formula  system  functional  remark  result
Si36N22C28H54 model of a-SiCN:H at 39 at% H  one HF molecule, at the limiting aperture of a single model cell, centered 2.38 Å from the closest atom of the undeformed glass, with a nearest contact of 1.96 Å from diffusant H to network H  r2SCAN+rVV10  not checked against measurements; the glass is a bond-switching model; for the intact gas, which may also react with the glass; the barrier is only a lower bound for its path; the top is approximate, as no saddle converged  energy barrier for permeation from the gas phase to the highest saddle point on the most favourable path through the glass -0.28 eV; diffusion energy barrier ΔE_diff (top of the easiest pathway through the glass, with the lowest-energy site as zero) 0.54 eV; zero-point energy (ZPE) correction to the energy barrier for permeation 0.03 eV
phosphosilicate glass with one P to eight Si (modelled as Si32P4O74)  one N2 molecule, at one cell's bottleneck, in a ring of 11 Si, 1 P and 12 O atoms, centred 2.09 Å from the nearest atom of the undisturbed glass, closest contact N to O 2.52 Å  PBE0-D3(BJ) on r2SCAN+rVV10 geometries  not checked against measurements; the glass is a bond-switching model  energy barrier for permeation from the gas phase to the highest saddle point on the most favourable path through the glass 0.84 eV; diffusion energy barrier ΔE_diff (top of the easiest pathway through the glass, with the lowest-energy site as zero) 1.13 eV
hydrogenated amorphous carbon (a-C:H) with 36% H (modelled as C96H54)  one He atom, at one cell's bottleneck, in a ring of 21 C atoms, centred 1.48 Å from the nearest atom of the undisturbed glass, closest contact He to H 1.77 Å  r2SCAN+rVV10  not checked against measurements; the glass is a bond-switching model  energy barrier for permeation from the gas phase to the highest saddle point on the most favourable path through the glass 0.47 eV; diffusion energy barrier ΔE_diff (top of the easiest pathway through the glass, with the lowest-energy site as zero) 0.52 eV; zero-point energy (ZPE) correction to the energy barrier for permeation 0.05 eV
porous low-k organosilicate glass (SiCOH) with two methyl groups per three Si atoms (simulated as Si27C18O45H54)  one Xe atom  r2SCAN on r2SCAN+rVV10 geometries  not checked against measurements; the glass is a bond-switching model; in some cells the gas only turns or shifts at the saddle, or one of the path's saddles is unconfirmed, so the barrier may be too low, or the top is approximate, as no saddle converged  gas permeation barrier, taken as the maximum insertion energy along the easiest path through the glass with respect to the free gas (median of 5 supercells) 0.10 eV; diffusion energy barrier ΔE_diff (top of the easiest pathway through the glass, with the lowest-energy site as zero), median value for 5 cells 0.20 eV
amorphous SiOCN containing 11 atomic percent hydrogen (modeled as Si40O40N18C10H14)  one NH3 molecule, at one cell's bottleneck, in a ring of 8 Si, 2 C, 1 N and 5 O atoms, centred 2.22 Å from the nearest atom of the undisturbed glass, closest contact H to N 1.91 Å  r2SCAN+rVV10  not checked against measurements; the glass is a bond-switching model  energy barrier for permeation from the gas phase to the highest saddle point on the most favourable path through the glass 0.39 eV; diffusion energy barrier ΔE_diff (top of the easiest pathway through the glass, with the lowest-energy site as zero) 1.28 eV; zero-point energy (ZPE) correction to the energy barrier for permeation 0.12 eV
SiO2 in the amorphous state  one Ar atom, at the bottleneck of one simulation cell, within a ring of 7 Si and 7 O, centered 2.2 Å from the nearest atom of the unperturbed glass, shortest contact Ar···O 2.57 Å  rev-vdW-DF2 on r2SCAN+rVV10 geometries  not checked against measurements; a learned potential made the glass  energy barrier for permeation from the gas phase to the highest saddle point on the most favourable path through the glass 1.24 eV; diffusion energy barrier ΔE_diff (top of the easiest pathway through the glass, with the lowest-energy site as zero) 1.39 eV
borophosphosilicate glass (Si28B6P4O75, B:P:Si = 3:2:14)  one NO molecule, at one cell's bottleneck, in a ring of 5 Si, 1 B, 1 P and 7 O atoms, centred 2.21 Å from the nearest atom of the undisturbed glass, closest contact N to B 2.52 Å  r2SCAN+rVV10  not checked against measurements; the glass is a bond-switching model; the search can miss sites where the gas takes an electron or reacts  energy barrier for permeation from the gas phase to the highest saddle point on the most favourable path through the glass 0.39 eV; diffusion energy barrier ΔE_diff (top of the easiest pathway through the glass, with the lowest-energy site as zero) 0.74 eV; zero-point energy (ZPE) correction to the energy barrier for permeation 0.05 eV
hydrogenated amorphous silicon nitride (a-SiN:H, 20 at.% H, Si44N62H26 supercell)  one Ne atom, at the bottleneck of one cell, in a ring of 9 Si and 9 N atoms, centered 1.67 Å from the nearest atom of the unperturbed glass, shortest contact Ne–H 2.04 Å  rev-vdW-DF2 on r2SCAN+rVV10 geometries  not checked against measurements; the glass is a bond-switching model  energy barrier for permeation from the gas phase to the highest saddle point on the most favourable path through the glass 0.67 eV; diffusion energy barrier ΔE_diff (top of the easiest pathway through the glass, with the lowest-energy site as zero) 0.79 eV
amorphous silicon oxycarbide with 9% C and no H (modelled as Si42C10O64)  one CH4 molecule, at one cell's bottleneck, in a ring of 12 Si, 1 C and 11 O atoms, centred 2.7 Å from the nearest atom of the undisturbed glass, closest contact H to O 2.16 Å  r2SCAN on r2SCAN+rVV10 geometries  not checked against measurements; the glass is a bond-switching model  energy barrier for permeation from the gas phase to the highest saddle point on the most favourable path through the glass 0.23 eV; diffusion energy barrier ΔE_diff (top of the easiest pathway through the glass, with the lowest-energy site as zero) 0.33 eV
GeS2 in the amorphous state  one He atom, at one supercell's bottleneck, with a closest He–S contact of 2.63 Å and its centre 2.38 Å from the nearest atom of the empty host  r2SCAN on r2SCAN+rVV10 geometries  not checked against measurements; a learned potential made the glass; a lower path may be missing  energy barrier for permeation from the gas phase to the highest saddle point on the most favourable path through the glass 0.25 eV; diffusion energy barrier ΔE_diff (top of the easiest pathway through the glass, with the lowest-energy site as zero) 0.21 eV
HfSiO4 in the amorphous state  one H2 molecule, at the bottleneck of one simulation cell, within a ring of 3 Hf, 4 Si and 7 O, centered 1.95 Å from the nearest atom of the unperturbed glass, shortest contact H···O 2.09 Å  PBE0-D3(BJ) on r2SCAN+rVV10 geometries  not checked against measurements; a learned potential made the glass  energy barrier for permeation from the gas phase to the highest saddle point on the most favourable path through the glass 0.67 eV; diffusion energy barrier ΔE_diff (top of the easiest pathway through the glass, with the lowest-energy site as zero) 0.97 eV
amorphous organosilicate dielectric (SiCOH) averaging 0.33 methyl groups per silicon atom (simulated as Si30C10O55H30)  one Xe atom, at one supercell's bottleneck, with a closest Xe–H contact of 2.77 Å and its centre 0.87 Å from the nearest atom of the empty host  PBE0-D3(BJ) on r2SCAN+rVV10 geometries  not checked against measurements; the glass is a bond-switching model  energy barrier for permeation from the gas phase to the highest saddle point on the most favourable path through the glass 0.87 eV; diffusion energy barrier ΔE_diff (top of the easiest pathway through the glass, with the lowest-energy site as zero) 1.32 eV
hybrid organosilica glass (SiCOH) with CH2 substituted for one in four bridging oxygens (simulation cell Si32C16O48H32)  one He atom  r2SCAN on r2SCAN+rVV10 geometries  not checked against measurements; the glass is a bond-switching model  gas permeation barrier, taken as the maximum insertion energy along the easiest path through the glass with respect to the free gas (median of 5 supercells) 0.24 eV; diffusion energy barrier ΔE_diff (top of the easiest pathway through the glass, with the lowest-energy site as zero), median value for 5 cells 0.24 eV
amorphous sp² network of BN  one NH3 molecule, at the bottleneck of one simulation cell, within a ring of 6 B and 6 N, centered 1.88 Å from the nearest atom of the unperturbed glass, shortest contact H···N 1.82 Å  r2SCAN on r2SCAN+rVV10 geometries  not checked against measurements; the glass is a bond-switching model; for the intact gas, which may also react with the glass; a lower path may be missing  energy barrier for permeation from the gas phase to the highest saddle point on the most favourable path through the glass 3.44 eV; diffusion energy barrier ΔE_diff (top of the easiest pathway through the glass, with the lowest-energy site as zero) 4.69 eV
Al2O3 in the amorphous state  one He atom  rev-vdW-DF2 on r2SCAN+rVV10 geometries  not checked against measurements; a learned potential made the glass  gas permeation barrier, taken as the maximum insertion energy along the easiest path through the glass with respect to the free gas (median of 5 supercells) 1.61 eV; diffusion energy barrier ΔE_diff (top of the easiest pathway through the glass, with the lowest-energy site as zero), median value for 5 cells 1.44 eV
amorphous silicon oxyfluoride (SiOF) whose F atomic fraction is 7% (represented by Si36F8O68)  one Ar atom, at the bottleneck of one cell, in a ring of 8 Si and 8 O atoms, centered 1.76 Å from the nearest atom of the unperturbed glass, shortest contact Ar–F 2.62 Å  PBE0-D3(BJ) on r2SCAN+rVV10 geometries  not checked against measurements; the glass is a bond-switching model  energy barrier for permeation from the gas phase to the highest saddle point on the most favourable path through the glass 1.07 eV; diffusion energy barrier ΔE_diff (top of the easiest pathway through the glass, with the lowest-energy site as zero) 1.28 eV
a-SiO2 with OH:Si = 1:6 (Si36O75H6 cell)  one Xe atom, at the bottleneck of one simulation cell, within a ring of 12 Si and 12 O, centered 2.36 Å from the nearest atom of the unperturbed glass, shortest contact Xe···O 2.89 Å  r2SCAN on r2SCAN+rVV10 geometries  not checked against measurements; the glass is a bond-switching model  energy barrier for permeation from the gas phase to the highest saddle point on the most favourable path through the glass 1.56 eV; diffusion energy barrier ΔE_diff (top of the easiest pathway through the glass, with the lowest-energy site as zero) 1.64 eV
amorphous SiBCN containing 8 atomic percent hydrogen (modeled as Si28B24N54C8H10)  one Kr atom  r2SCAN+rVV10  not checked against measurements; the glass is a bond-switching model  gas permeation barrier, taken as the maximum insertion energy along the easiest path through the glass with respect to the free gas (median of 5 supercells) 2.20 eV; permeation barrier including zero-point energy, from the gas phase to the top of the easiest path through the glass (median over 5 cells) 2.22 eV
a-SiC:H (42 at.% H, Si40C44H60)  one H2O molecule, passing through one cell's bottleneck ring (9 Si, 9 C), centered 1.56 Å from the nearest glass atom before insertion, nearest contact H···H = 1.46 Å  r2SCAN+rVV10  not checked against measurements; the glass is a bond-switching model; a lower path may be missing  energy barrier for permeation from the gas phase to the highest saddle point on the most favourable path through the glass 1.05 eV; diffusion energy barrier ΔE_diff (top of the easiest pathway through the glass, with the lowest-energy site as zero) 1.57 eV; zero-point energy (ZPE) correction to the energy barrier for permeation 0.10 eV
Al2SiO5 in the amorphous state  one N2 molecule, at the bottleneck of one simulation cell, within a ring of 3 Al, 3 Si and 6 O, centered 1.59 Å from the nearest atom of the unperturbed glass, shortest contact N···O 2.37 Å  rev-vdW-DF2 on r2SCAN+rVV10 geometries  not checked against measurements; a learned potential made the glass; bonds of the glass change  energy barrier for permeation from the gas phase to the highest saddle point on the most favourable path through the glass 2.70 eV; diffusion energy barrier ΔE_diff (top of the easiest pathway through the glass, with the lowest-energy site as zero) 3.00 eV
hydrogenated amorphous silicon carbonitride (SiCN:H) with 21% H (modelled as Si46N32C26H28)  one triplet O2 molecule  PBE0-D3(BJ) on r2SCAN+rVV10 geometries  not checked against measurements; the glass is a bond-switching model; the search can miss sites where the gas takes an electron or reacts; for the intact gas, which may also react with the glass; may be too low, as a cell with no path isn't counted; in some cells another electronic state may be lower  gas permeation barrier, taken as the maximum insertion energy along the easiest path through the glass with respect to the free gas (median of 3 supercells) 1.29 eV; diffusion energy barrier ΔE_diff (top of the easiest pathway through the glass, with the lowest-energy site as zero), median value for 3 cells 1.53 eV
HfO2 in the amorphous state  one He atom, at the bottleneck of one simulation cell, within a ring of 4 Hf and 4 O, centered 1.38 Å from the nearest atom of the unperturbed glass, shortest contact He···O 1.94 Å  rev-vdW-DF2 on r2SCAN+rVV10 geometries  not checked against measurements; a learned potential made the glass; bonds of the glass change  energy barrier for permeation from the gas phase to the highest saddle point on the most favourable path through the glass 2.36 eV; diffusion energy barrier ΔE_diff (top of the easiest pathway through the glass, with the lowest-energy site as zero) 1.90 eV
silicon-rich amorphous SiN:H containing 13 at.% hydrogen (modeled as Si52N56H16)  one H2O molecule  PBE0-D3(BJ) on r2SCAN+rVV10 geometries  not checked against measurements; the glass is a bond-switching model; for the intact gas, which may also react with the glass; may be too low, as a cell with no path isn't counted  barrier to permeation (highest point of the easiest path through the glass, relative to the free gas, median from one cell) 4.18 eV; barrier to diffusion (highest point of the easiest path through the glass, relative to the lowest site, median from one cell) 4.75 eV
amorphous Si2N2O  one triplet O2 molecule, at one cell's bottleneck, in a ring of 5 Si, 4 N and 1 O atoms, centred 1.9 Å from the nearest atom of the undisturbed glass, closest contact O to O 2.20 Å  rev-vdW-DF2 on r2SCAN+rVV10 geometries  not checked against measurements; a learned potential made the glass; the search can miss sites where the gas takes an electron or reacts; for the intact gas, which may also react with the glass; the gas is partly an ion, which semilocal DFT favours  energy barrier for permeation from the gas phase to the highest saddle point on the most favourable path through the glass 3.56 eV; diffusion energy barrier ΔE_diff (top of the easiest pathway through the glass, with the lowest-energy site as zero) 3.46 eV